At the ωB97X-D3(BJ) level, gaseous Rh(PF3)4⁻ (singlet, anion of: tetrakis(trifluorophosphine)rhodium) shows a centre-to-ligand Rh–P distance of 2.165 Å, a narrowest P–Rh–P angle of 109 deg and a maximum bond angle θ(P-Rh-P) of 110 deg.
At the ωB97X-D3(BJ) level, gaseous Rh(PMe3)⁻ (singlet, anion of: (trimethylphosphine)rhodium) (remark: more diffuse functions might bind the anion more; the ion is at best metastable) shows a Rh–P interatomic distance of 2.050 Å.
At the ωB97X-D3(BJ) level, gaseous Rh(PF3)2⁺ (singlet, cation of: bis(trifluorophosphine)rhodium) shows a centre-to-ligand Rh–P distance of 2.121 Å and a θ(P–Rh–P) of 88 deg.
According to ωB97X-D3(BJ), gaseous Rh(PMe3)⁺ (triplet, cation of: (trimethylphosphine)rhodium) has a Rh–P interatomic distance of 2.274 Å.
At the ωB97X-D3(BJ) level, gaseous Rh(PF3)2 (name: bis(trifluorophosphine)rhodium) shows a centre-to-ligand Rh–P distance of 2.144 Å and a θ(P–Rh–P) of 98 deg.